DFT results

Within r²SCAN on HSE06 geometries, P_Hf in m-hafnium dioxide (charge 0, spin 1/2, about C1 symmetry) (remark: this charge is never the stable one) is found to have a net unpaired spin on all hafnium atoms combined of 0.02 electrons, a net unpaired spin on all oxygen atoms combined of 0.42 electrons and a net unpaired spin on all phosphorus atoms combined of 0.56 electrons.